Simulation summary

r²SCAN+rVV10 predicts that HfV₃C₄ (Pmm2) has a DOS within ~0.2 eV of EF of 0.502 states/eV per atom.

BEEF-vdW gives Ga₃InNAs₃ (Amm2) a formation energy from the elements of -0.02 eV per atom.

r2SCAN predicts that Sc₃InN₄ (Pm3̄m) (at 3 GPa) has a cell volume per atom of 11.6 Å³ per atom.

PBEsol gives BaSr₃SbBr₅ (Imm2) a static relative permittivity of 9.3.

r²SCAN-L gives Zr₃SnO₈ (P4̄3m) a cell volume per atom of 11.3 Å³ per atom.

LDA gives B₂PSb (R3m) (+1.5% uniaxial strain along [0001]) a cell volume per atom of 14.8 Å³ per atom.

PBEsol gives In₂GaP₂Sb (P3m1) a wavenumber of the lowest-lying optical phonon at the Brillouin zone centre (negative if imaginary) of 34.30 cm^-1.

PBEsol gives WMo₂ (Cmme) an electron-phonon coupling parameter of 0.378 and an electron mean free path at 300 K of 12.81 nm.

AM05 gives Ta4Ru3Al (P4/mmm) a cell volume per atom of 15.8 Å³ per atom.

PBEsol on HSE06 bands + SOC predicts that wurtsalt ZnZrN2 (P3m1) (at 5 GPa) has an isotropically averaged electron mobility μe at 300 K of 12.19 cm²/Vs, a μe in the basal plane at 300 K of 17.55 cm²/Vs, a c-axis electron mobility at 300 K of 1.477 cm²/Vs, a hole mobility μh at 300 K (averaged over directions) of 120.8 cm²/Vs, an in-plane (ab) hole mobility at 300 K of 150.3 cm²/Vs and a hole mobility μh along [001] at 300 K of 61.99 cm²/Vs.

TM gives ZrNbMoP₃ (R3) (remark: doubtful: it includes the strain energy of another functional's geometry) a formation energy from the elements of -1.02 eV per atom.

PBEsol gives ZnSnSb₂ (I4̄2d) (-2% uniaxial strain along [110]) (remark: without LO-TO splitting) a top zone-centre optical mode of 208 cm^-1.